[r2SCAN meta-GGA] Hg3AgSbO6 (R-3c): electrons per atom (filled shells, Sb 5p) = 1.1, band centre from the valence band top (filled shells, Sb 5p) = -5.05 eV, electrons per atom (filled shells, O 2p) = 5.1, band centre from the valence band top (filled shells, O 2p) = -3.00 eV
[r2SCAN+rVV10] Zr2MgNa2Se6 (C2/m): electrons per atom (filled shells, Zr 4d) = 2.6, electrons per atom (filled shells, Se 4p) = 4.9, band centre from the valence band top (filled shells, Se 4p) = -2.17 eV
[r2SCAN+U] InV2O6 (C2): volume = 10.8 Å³/atom
[r2SCAN+U] Fe2O4B warwickite (P2_1/c): shear modulus = 57.5 GPa, Young's modulus = 153 GPa, Poisson ratio = 0.34, density = 4.44 g/cm³, hydrostatic bulk modulus = 154 GPa, universal anisotropy index = 0.59
[r2SCAN+rVV10] NbAt2Cl2 (Immm): mean Bader charge (Nb) = 1.66 e, mean Bader charge (At) = -0.23 e, mean Bader charge (Cl) = -0.59 e
[HSE06 hybrid DFT] CeNa2Rb2Se4 (C2/m): calculated least direct gap = 1.94 eV, calculated band gap with spin-orbit coupling = 1.63 eV, calculated least direct gap with spin-orbit coupling = 1.83 eV
[r2SCAN meta-GGA] Y6P2TeSe3 (C2/m): unscreened plasma energy of free electrons = 2.67 eV, least unscreened plasma energy over polarisations = 1.89 eV, lowest plasmon = 2.07 eV, width of clear window above plasmon = 0.00 eV, plasmonic quality −ε1/ε2 at 633 nm = 0.29, sunlight absorbed by an opaque piece = 51 %
[r2SCAN meta-GGA] RaLi2Se2 (I4/mmm): electron density of states mass = 1.2 m_e, effective density of conduction states at 300 K = 3.4e+19 per cm³, distance to the next conduction band = 0.32 eV, hole mass = 0.86 m_e, hole density of states mass = 1.1 m_e, effective density of valence states at 300 K = 3e+19 per cm³
[r2SCAN meta-GGA] Sc2Pd9Cu (P4/mmm): mean Bader charge (Sc) = 1.67 e, mean Bader charge (Pd) = -0.40 e, mean Bader charge (Cu) = 0.30 e
[r2SCAN meta-GGA] HfZr (C2/m): states at the Fermi level per eV per atom of its element (Hf 5d) = 0.60, states at the Fermi level per eV per atom of its element (Zr 4d) = 0.63
[r2SCAN+rVV10] La2Y2CBi2 (I4/mmm): elastic constant (C11) = 129 GPa, elastic constant (C12) = 31.7 GPa, elastic constant (C13) = 38.4 GPa, elastic constant (C33) = 119 GPa, elastic constant (C44) = 14.2 GPa, elastic constant (C66) = 60.1 GPa
[r2SCAN meta-GGA] Sc6Rh5Al7 (P63/mcm): plasma frequency = 2.02 eV, rms Fermi velocity = 2.40 ×10⁵ m/s, resistivity times mean free path = 31.8 ×10⁻¹⁶ Ω m², lowest plasma frequency = 1.75 eV, highest plasma frequency = 2.48 eV, resistivity times mean free path along best axis = 22.4 ×10⁻¹⁶ Ω m²
[r2SCAN meta-GGA] rock-salt HoSe (Fm-3m): colour CIELAB (L*) = 84, colour CIELAB (a*) = 2, colour CIELAB (b*) = 41, colour CIELAB (C*) = 41
[HSE06 hybrid DFT] KAsO3 (Pbcn): calculated least direct gap = 5.32 eV, calculated band gap with spin-orbit coupling = 5.32 eV
[r2SCAN meta-GGA] LaIrGaN (P4/nmm): interband ε2 (3 eV) = 9.2, interband ε2 (5 eV) = 7.7
[r2SCAN meta-GGA] Rh3Cr2 (I4/mmm): plasma frequency = 4.15 eV, rms Fermi velocity = 3.00 ×10⁵ m/s, resistivity times mean free path = 9.49 ×10⁻¹⁶ Ω m², lowest plasma frequency = 3.05 eV, highest plasma frequency = 4.60 eV, resistivity times mean free path along best axis = 7.96 ×10⁻¹⁶ Ω m²
[r2SCAN meta-GGA] RuY3Si2 (Pnma): resistivity times mean free path along worst axis = 102 ×10⁻¹⁶ Ω m²
[r2SCAN meta-GGA] Ga2SrBa2 (P-3m1): states at the Fermi level = 0.27 per eV per atom
[r2SCAN meta-GGA] Pt6NiFe2 (Fmmm): mean Bader basin volume (Fe) = 9.3 Å³, mean Bader basin volume (Ni) = 10.0 Å³, mean Bader basin volume (Pt) = 16.6 Å³
[r2SCAN meta-GGA] CuTaHf (P4/nmm): reflectance (450 nm) = 55 %, reflectance (550 nm) = 52 %, reflectance (633 nm) = 51 %, reflectance (650 nm) = 50 %
[r2SCAN meta-GGA] CoLaN (P4_2/mmc): shear modulus = 55.9 GPa, Young's modulus = 147 GPa, Poisson ratio = 0.31, density = 7.05 g/cm³, hydrostatic bulk modulus = 129 GPa, universal anisotropy index = 1.3
[r2SCAN meta-GGA] Ga2Ru3Mg3B (P-62m): quadrupole coupling size (Ru) = 15.7 MHz, highest NQR line (Ru) = 4.71 MHz, field gradient Vzz (Ga) = 14.4 ×10²¹ V/m², field gradient's asymmetry (Ga) = 0.00, quadrupole coupling size (Ga) = 59.6 MHz, highest NQR line (Ga) = 29.8 MHz
[r2SCAN+rVV10] ScP2S6 (R3): unscreened plasma energy of free electrons = 1.26 eV, least unscreened plasma energy over polarisations = 0.81 eV, lowest plasmon = 19.25 eV, sunlight absorbed by an opaque piece = 80 %, daylight through a 10 nm film = 87 %, width of hyperbolic range = 0.00 eV
[r2SCAN meta-GGA] Zr2ScYP4 (P2/m): elastic constant (C46) = 29.9 GPa
[r2SCAN+U] azurite Cu3(CO3)2(OH)2: energy of formation = -1.18 eV/atom; vs lab value: formation enthalpy = -1632 kJ/mol (azurite, 298 K)
[r2SCAN meta-GGA] MgNi2Zn (I4/mmm): states at the Fermi level per eV per atom of its element (Ni 3d) = 0.27, states at the Fermi level per eV per atom of its element (Zn 3d) = 0.008
[r2SCAN meta-GGA] PaPt3Cs2O12 (R-3m): calculated band gap = 0.00 eV
[r2SCAN meta-GGA] MgAgZn3 (P21/m): width of hyperbolic range = 0.00 eV, mean interband ε2 from 800 to 2500 nm = 56
[r2SCAN+SOC] RbPbYCl6 (P-31c): valence spin splitting = 0.00 meV, valence spin splitting coefficient α = 0.00 eV Å, conduction spin splitting = 0.00 meV, conduction spin splitting coefficient α = 0.00 eV Å
[r2SCAN meta-GGA] Ga3InY3 (C2/m): mean Bader basin volume (Y) = 18.2 Å³, mean Bader basin volume (In) = 26.5 Å³, mean Bader basin volume (Ga) = 27.5 Å³
[r2SCAN meta-GGA] Zn2Au3Ta (P4/mmm): calculated band gap = 0.00 eV
[r2SCAN meta-GGA] Zn3Pd5 (Pbam): mean Bader basin volume (Pd) = 16.2 Å³, mean Bader basin volume (Zn) = 11.0 Å³